crystal; theory; remark; log10(k_f/s⁻¹) at 200 °C; log10(k_f/s⁻¹) at 300 °C; log10(k_f/s⁻¹) at 400 °C; lg(k_rev/s⁻¹) at 300 °C, site-normalised, unit coverages
loss of one H atom from adsorbed MoH(CO) to the Mo(110) surface, leaving Mo(CO)* and H*; harmonic transition-state theory on r2SCAN+rVV10//rev-vdW-DF2; the same calculation in rev-vdW-DF2 missed its lab check on barriers; 8.7; 9.5; 10.1; 11.4
loss of one H atom from adsorbed CH3CH2CH2CH2 to the Ru(10-15) surface, leaving CH3CH2CH2CH* and H*; harmonic transition-state theory on RPBE//rev-vdW-DF2; -; 8.3; 9.1; 9.8; 7.7